Computed values

| Crystal | Case | Method | Remark | e²qQ/h for ¹⁷O [MHz] | Spin density integrated over the atom's Voronoi cell [electrons] |
|---|---|---|---|---|---|
| monoclinic hafnium oxide | (S(O) + Va(Hf)) complex, charge -1, spin 1/2, on the O site with 3 Hf at a mean 2.08 Å, about C1 symmetry, nucleus: O with 1 S at 1.61 Å and 2 Hf at 2.12 to 2.32 Å, 1.61 Å from the atom with the most spin | r2SCAN on HSE06 geometries | this charge is never the stable one | -9.42 | 0.099 |